DFT results

| crystal | space group | system | functional | remark | adsorption energy per Cl atom relative to ½ Cl2 (negative = bound, no ZPE) [eV] |
|---|---|---|---|---|---|
| MoSi2 | I4/mmm | free-standing (110) nanofilm (thickness 1.13 nm), 5 atomic layers, with 5.6 Cl atoms/nm² adsorbed in an ordered layer on the top face | r2SCAN | not checked against measurements | -2.06 |